First-principles data

Compound  Space group  Functional  Result
SrCdS2O8  R-3  SevenNet-0 (machine-learned potential)  shear modulus (Hill average) 23.35 GPa; Young's modulus (Hill average) 61.32 GPa; elastic constant C11 93.51 GPa; elastic constant C12 48.37 GPa; elastic constant C13 38.26 GPa; elastic constant C33 66.33 GPa
TlInPd2F6  Fm-3m  LDA  shear modulus (Hill average) 20.18 GPa; Young's modulus (Hill average) 56.87 GPa; highest zone-centre vibration of the computed cell 513.0 cm⁻¹; energy of mixing from TlPdF3 and InPdF3 in the Pm-3m structure -0.129 meV/atom; Poisson's ratio (Hill average) 0.409; longitudinal speed of sound in a polycrystal 4.221 km/s
Sc5AlN6  Pmmm  PBEsol  shear modulus (Hill average) 161.9 GPa; Young's modulus (Hill average) 389.0 GPa; Poisson's ratio (Hill average) 0.201; longitudinal speed of sound in a polycrystal 10.01 km/s; transverse speed of sound in a polycrystal 6.124 km/s; elastic Debye temperature 911.8 K
rhombohedral In2Ga3SbAs4  R3m, rhombohedral  PBEsol  shear modulus (Hill average) 28.50 GPa; Young's modulus (Hill average) 73.34 GPa; elastic constant C11 96.15 GPa; elastic constant C12 39.42 GPa; elastic constant C13 32.63 GPa; elastic constant C33 114.7 GPa
monoclinic Mg3Zr2TiN6  C2/m, monoclinic  PET-OMAD-S (machine-learned potential)  shear modulus (Hill average) 133.3 GPa; Young's modulus (Hill average) 324.7 GPa; highest zone-centre vibration of the computed cell 675.3 cm⁻¹; energy of mixing from MgTiN2 and MgZrN2 in the R-3m structure 22.11 meV/atom; Poisson's ratio (Hill average) 0.218; longitudinal speed of sound in a polycrystal 8.625 km/s
monoclinic La2Zn3Hg3Si2  C2, monoclinic  SevenNet-0 (machine-learned potential)  shear modulus (Hill average) 14.85 GPa; Young's modulus (Hill average) 41.17 GPa; highest zone-centre vibration of the computed cell 308.9 cm⁻¹; energy of mixing from LaZn3Si and LaHg3Si in the I4mm structure -4.564 meV/atom; Poisson's ratio (Hill average) 0.386; longitudinal speed of sound in a polycrystal 3.045 km/s
tetragonal LaNiRuSn2  I-4m2, tetragonal  MACE-MPA-0 (machine-learned potential)  shear modulus (Hill average) 18.05 GPa; Young's modulus (Hill average) 50.80 GPa; elastic constant C11 95.07 GPa; elastic constant C12 84.65 GPa; elastic constant C13 89.52 GPa; elastic constant C33 118.3 GPa
TaNb3C2N2  P3m1  SevenNet-0 (machine-learned potential)  shear modulus (Hill average) 121.2 GPa; Young's modulus (Hill average) 316.3 GPa; elastic constant C11 407.3 GPa; elastic constant C12 151.0 GPa; elastic constant C13 183.1 GPa; elastic constant C33 648.6 GPa
IrGe  P63/mmc  PET-OMAD-S (machine-learned potential)  shear modulus (Hill average) 55.67 GPa; Young's modulus (Hill average) 152.8 GPa; elastic constant C11 219.9 GPa; elastic constant C12 185.4 GPa; elastic constant C13 148.4 GPa; elastic constant C33 426.1 GPa
trigonal NbSi4C5  P3m1, trigonal  PET-OMat-S (machine-learned potential)  shear modulus (Hill average) 106.7 GPa; Young's modulus (Hill average) 271.3 GPa; elastic constant C11 400.3 GPa; elastic constant C12 90.16 GPa; elastic constant C13 87.42 GPa; elastic constant C33 447.9 GPa
tetragonal PtCuAl6  P4/mmm, tetragonal  MACE-MPA-0 (machine-learned potential)  shear modulus (Hill average) 22.37 GPa; Young's modulus (Hill average) 62.95 GPa; elastic constant C11 142.7 GPa; elastic constant C12 110.1 GPa; elastic constant C13 86.35 GPa; elastic constant C33 167.4 GPa
monoclinic Au2ZnSiS2Se2  C2, monoclinic  MACE-MPA-0 (machine-learned potential)  shear modulus (Hill average) 12.86 GPa; Young's modulus (Hill average) 35.23 GPa; Poisson's ratio (Hill average) 0.370; longitudinal speed of sound in a polycrystal 3.118 km/s; transverse speed of sound in a polycrystal 1.417 km/s; elastic Debye temperature 167.3 K